Computed values

r2SCAN ΔSCF run on amorphous In-Zn oxide (In:Zn = 2:1), In atom (with a share of the trapped electrons; neighbours O at 2.08, 2.09, 2.13 and 2.33 Å; nearest metal In at 2.89 Å; 1.95 Å from the defect) at an O vacancy with one H 3.3 Å away (charge -1; as H on metal; the missing O was bonded to 3 In and 1 Zn; the metals nearest to the vacant site are In at 1.8 Å, In at 1.9 Å, In at 2.0 Å, In at 3.4 Å and In at 3.5 Å) (remark: not checked against measurements; a learned potential made the glass; metals trap two of the electrons, and in HSE06 such forms are almost never as stable as charge +1; without the cell's charged background, about 0.2 eV higher per unit of positive charge) finished: core-level In 3d binding-energy shift (relative to its element's mean in the defect-free film) = -0.35 eV
r2SCAN ΔSCF run on amorphous In-Ga oxide (In:Ga = 3:1), In atom (neighbours O at 2.13, 2.16, 2.19, 2.21 and 2.28 Å; H at 1.97 Å; nearest metal In at 3.23 Å; 1.97 Å from the defect) at an O vacancy holding one H (charge +1; as H on metal; the missing O was bonded to 4 In; nearest metals In at 2.2 Å, In at 2.3 Å, In at 2.3 Å, In at 2.4 Å and In at 3.6 Å) (remark: not checked against measurements; a learned potential made the glass; without the cell's charged background, about 0.2 eV higher per unit of positive charge) finished: core-level In 3d binding-energy shift (relative to its element's mean in the defect-free film) = 0.26 eV
LAK ΔSCF on r2SCAN geometries run on amorphous In-Ga-Zn-O (In:Ga:Zn = 3:1:2), metal atom (of those within 4 Å) whose 1s level changes most at interstitial H (charge +1) (remark: not checked against measurements; a learned potential made the glass; without the cell's charged background, about 0.2 eV higher per unit of positive charge; some sites aren't minima in HSE06; some sites include a lasting rearrangement of the glass) finished: core-level In 3d binding-energy shift (relative to its element's mean in the defect-free film, lowest of 11 sites where that is In) = -0.36 eV, core-level In 3d binding-energy shift (relative to its element's mean in the defect-free film, highest of 11 sites where that is In) = 0.61 eV, core-level In 3d binding-energy shift (relative to its element's mean in the defect-free film, mean over the 5 sites where it's bonded to 5 O) = 0.18 eV
HSE06 ΔSCF on r2SCAN geometries run on a-In-Zn-O (cation ratio In:Zn = 1:1), In atom (with a share of the trapped electrons; neighbours O at 2.08, 2.18 and 2.22 Å; nearest metal Zn at 2.97 Å; 5.04 Å from the defect) at an O vacancy holding one H (charge -1; as H on metal; the missing O was bonded to 1 In and 2 Zn; nearest metals Zn at 1.7 Å, Zn at 1.9 Å, In at 2.1 Å, Zn at 3.3 Å and Zn at 3.5 Å) (remark: not checked against measurements; a learned potential made the glass; it may ionize in a larger cell; metals trap two of the electrons, and in HSE06 such forms are almost never as stable as charge +1; without the cell's charged background, about 0.2 eV higher per unit of positive charge) finished: core-level In 3d binding-energy shift (relative to its element's mean in the defect-free film) = -0.95 eV
LAK ΔSCF on r2SCAN geometries run on amorphous In-Ga-Zn-O (In:Ga:Zn = 2:1:3), In atom (with a share of the trapped electrons; neighbours O at 2.16, 2.17, 2.25, 2.26 and 2.61 Å; nearest metal Zn at 2.62 Å; 2.06 Å from the defect) at an O vacancy (charge 0; the missing O was bonded to 2 In and 1 Zn; nearest metals Zn at 1.3 Å, In at 2.1 Å, In at 2.2 Å, Ga at 2.9 Å and Ga at 3.0 Å) (remark: not checked against measurements; a learned potential made the glass) finished: core-level In 3d binding-energy shift (relative to its element's mean in the defect-free film) = -0.61 eV
HSE06 ΔSCF on r2SCAN geometries run on amorphous In-Ga-Zn-O (In:Ga:Zn = 3:1:1), In atom (with a share of the trapped electrons; neighbours O at 2.23, 2.25, 2.28, 2.28 and 2.39 Å; nearest metal Ga at 2.65 Å; 2.62 Å from the defect) at interstitial H (charge -1; as a hydroxyl; nearest metals Ga at 2.4 Å, In at 2.5 Å, In at 2.6 Å, Ga at 2.9 Å and In at 3.1 Å) (remark: not checked against measurements; a learned potential made the glass; it may ionize in a larger cell; metals trap two of the electrons, and in HSE06 such forms are almost never as stable as charge +1; includes a lasting rearrangement of the glass; without the cell's charged background, about 0.2 eV higher per unit of positive charge) finished: core-level In 3d binding-energy shift (relative to its element's mean in the defect-free film) = -0.51 eV
HSE06 ΔSCF on r2SCAN geometries run on amorphous In-Ga-Zn-O (In:Ga:Zn = 2:1:1), metal atom (of those within 4 Å) whose 1s level changes most at an O vacancy (charge +2) (remark: not checked against measurements; a learned potential made the glass; without the cell's charged background, about 0.2 eV higher per unit of positive charge; some sites include a lasting rearrangement of the glass) finished: core-level In 3d binding-energy shift (relative to its element's mean in the defect-free film, mean over 17 sites where that is In) = 0.45 eV, core-level In 3d binding-energy shift (relative to its element's mean in the defect-free film, lowest of 17 sites where that is In) = -0.80 eV, core-level In 3d binding-energy shift (relative to its element's mean in the defect-free film, highest of 17 sites where that is In) = 0.92 eV, core-level In 3d binding-energy shift (relative to its element's mean in the defect-free film, mean over the 9 sites where it's bonded to 5 O) = 0.43 eV
PBEsol ΔSCF on r2SCAN geometries run on indium(III) phosphide, N–Mg complex (N_{P}–Mg_{In}), charge -1, atom: In with 1 N at 2.23 Å and 3 P at 2.59 to 2.60 Å, 2.2 Å from the defect (remark: such values missed their lab check, which had only other elements; one k-point can split like atoms by about 0.3 eV) finished: core-level In 3d binding-energy shift (relative to the perfect crystal) = -0.14 eV